* interstitial H near the interface of HfO2 on Ge(001), 7.0 Å into the Ge from interface 1, the upper (001) face of Ge against HfO2, bonded to 2 Ge at charge +1, bonded to 1 Ge at charge -1: r2SCAN (remark: one site in one model; the same calculation in HSE06 missed its lab check) ε(+1/-1) − E_VBM, Ge 0.17 eV
* beta-gallia, interstitial As atom, net charge +5 per defect, number density 1 x 10^20/cm^3, scattering by free charge carriers excluded: HSE06 (partly with r2SCAN force constants) + T-matrix and Boltzmann transport (remark: the same calculation in r2SCAN missed its lab check on dopants that give free carriers; the defect's scattering is probably a little low) mean phonon-defect scattering rate at 1.5 THz (force-constant perturbation only) 52 ns⁻¹, mean phonon-defect scattering rate at 2 THz (force-constant perturbation only) 230 ns⁻¹, mean phonon-defect scattering rate at 3 THz (force-constant perturbation only) 260 ns⁻¹, mean phonon-defect scattering rate at 4 THz (force-constant perturbation only) 270 ns⁻¹, mean phonon-defect scattering rate at 6 THz (force-constant perturbation only) 300 ns⁻¹
* (101)-oriented alpha-cristobalite SiO2 with a silanol number of 4.9 OH/nm2 (all single silanols), reaction O-W(NtBu)2(NMe2)* + H2O2 → O-W(NtBu)2(OOH)* + HNMe2 (co-reactant's ligand exchange; following O-H* + W(NtBu)2(NMe2)2 → O-W(NtBu)2(NMe2)* + HNMe2; the grafted W is bonded to one O of the surface), simulation box cross-sectional area: 1.63 nm2: r2SCAN+rVV10 (remark: charges from the smooth valence density) Bader charge on the reacting W atom in the transition state 2.54 e, Bader charge on the reacting N atom in the transition state -1.23 e
* ordered Hf0.5Zr0.5O2 [Pc, no. 7], Ag incorporated on the Hf sublattice, M_tot = 2 μ_B at q = +1, M_tot = 1 μ_B at q = 0, metastable state at q = 0: HSE06 (remark: the same atoms are lower as another defect; such values missed their lab check) effective phonon energy at charge +1, +1/0 configuration coordinate 28 meV, structural relaxation energy of the q = 0 state from the atomic positions of the q = +1 state 1.22 eV, SHR in charge state 0, from the geometry of charge state +1 33, effective phonon energy at charge 0, +1/0 configuration coordinate 32 meV, full width at half maximum of the emission band at 0 K for electron capture at charge +1 0.54 eV
* OsAl [Pm-3m, no. 221], In diffusion via vacancies, replacing aluminum, with an aluminum-site vacancy as its partner: optB86b-vdW on r2SCAN geometries (remark: not checked against measurements; in the lowest pair an atom of Os has filled the Al vacancy and left its own site empty) solute–vacancy binding enthalpy at 0 K (positive when the pair is bound) 0.61 eV
* amorphous oxide with a metal composition of In:Ga:Zn = 1:2:1, In atom (bonded to 6 O; 3.66 Å from the defect) at interstitial H (charge +1; as a hydroxyl; nearest metals Ga at 2.3 Å, In at 2.6 Å, Ga at 2.8 Å, Ga at 2.8 Å and Ga at 2.9 Å): r2SCAN (remark: such values missed their lab check, which had only other elements; a learned potential made the glass) ¹¹⁵In quadrupolar coupling constant C_Q 126 MHz, EFG asymmetry parameter η 0.28
* monoclinic hafnium dioxide [P2_1/c, no. 14], Si incorporated on the Hf sublattice neighboring an interstitial Li atom, charge -1, atom: Si with 3 O at 1.71 to 1.77 Å and 1 Li at 2.21 Å, part of the defect: HSE06 ΔSCF on r2SCAN geometries (remark: such values missed their lab check; the frozen core may make Si's shifts 10 to 20% too large) ΔEB(Si 2p) relative to Si_Hf (q = 0) -3.28 eV
* amorphous oxide with a metal composition of In:Ga:Zn = 3:2:1, Zn atom (neighbours O at 1.93, 1.97 and 2.03 Å; H at 1.64 Å; nearest metal Zn at 3.12 Å; 1.64 Å from the defect) at an O vacancy holding one H (charge +1; as H on metal; the missing O was bonded to 1 In, 1 Ga and 1 Zn; nearest metals Ga at 1.8 Å, Zn at 1.9 Å, In at 2.3 Å, Ga at 3.2 Å and Ga at 3.5 Å): r2SCAN (remark: such values missed their lab check; a learned potential made the glass) ⁶⁷Zn quadrupole coupling C_Q (eQV_zz/h) 18.5 MHz, EFG asymmetry parameter η 0.75
* decomposition of surface-bound CHCCCHCCHO to surface-bound CHCCCHCCO and hydrogen adatom on Ir(100): optB88-vdW//rev-vdW-DF2 (remark: not checked against measurements) energy of reaction with all species adsorbed separately -0.06 eV
* α-aluminium oxide [R-3c, no. 167], Mg incorporated on the Al sublattice neighboring Y incorporated on the Al sublattice, charge +1, spin 1, about C1 symmetry, nucleus: Al with 6 O at 1.83 to 2.01 Å, 1.88 Å from the atom with the most spin: r2SCAN on HSE06 geometries (remark: the isotropic part lacks core polarization) isotropic hyperfine parameter a for ²⁷Al -11.2 MHz, b(²⁷Al) = (A∥ − A_iso)/2 0.41 MHz
* amorphous In-Ga-O with In:Ga = 1:5, O atom (bonded to 3 Ga; 2.84 Å from the defect) at an O vacancy (charge +2; the missing O was bonded to 3 Ga; nearest metals Ga at 2.0 Å, Ga at 2.0 Å, Ga at 2.3 Å, Ga at 2.8 Å and Ga at 3.0 Å): r2SCAN (remark: not checked against measurements; a learned potential made the glass; without the cell's charged background, about 0.2 eV higher per unit of positive charge; with the core hole its sign may differ) ΔEB(O 1s, initial state) with respect to the pristine-film O average 0.69 eV, initial-state oxygen 1s core-electron binding energy minus that of the same atom without the defect 0.73 eV
* GeAsSe [Pnna], Bi on Se's site, with the pure elements as reservoirs: rev-vdW-DF2 with HSE06 band edges (remark: not converged with the cell's size; not checked against measurements) defect formation energy at mid-gap 1.41 eV, most stable charge state with the Fermi level at midgap 0.00 e
* rocksalt CaO with 4 Ca replaced by Mg in a supercell of 16 formula units, single SQS realization, stress-free, space group Cm, pseudocubic a ≤ b ≤ c, single-domain, 0 K, fixed-strain (clamped) response: LDA (remark: not checked against measurements; seems to include a switch that may be irreversible) c-axis large-signal dielectric constant κ for a ±1 MV/cm field swing 44.8, induced polarization at 1 MV/cm in the stiffer direction along the c axis 1.97 μC/cm², Wst at 1 MV/cm (along c, stiffer sense) 0.91 J/cm³, polarization change ΔP from 0 to 1 MV/cm along the softer of the ±c directions 5.79 μC/cm², Wst at 1 MV/cm (field along the softer of ±c) 0.93 J/cm³
* hexagonal germanium oxide, Cd incorporated on the Ge sublattice: r2SCAN with HSE06 band edges (remark: the carriers may be the host's own; a charge may not be stable; a further charge may be stable) maximum stable charge state, q_max 4 e
* parallel-plate capacitor of wurtzite-type Al0.67Sc0.33N(0001) with both Mo(110) plates grounded, 8 cation planes thick, ordered alloy with zigzag chains of the rarer cation, at -2% biaxial strain, bcc Mo strained to fit the film, abrupt single-domain model: TASK on r2SCAN+rVV10 geometries (remark: not checked against measurements; the electrode is strained by up to 6.3%) internal electric field along the film normal (positive along the polarization) 3.9 MV/cm
* clean NiAl(110), ordered monolayer of the thiol C12H26S (R-SH → RS* + ½ H2, R = dodecyl): r2SCAN+rVV10 on rev-vdW-DF2 geometries (remark: not checked against measurements; a small difference, which magnifies errors) ΔE per added molecule (3.46 → 4.33 molecules/nm², ΔE < 0 favorable) -1.8 eV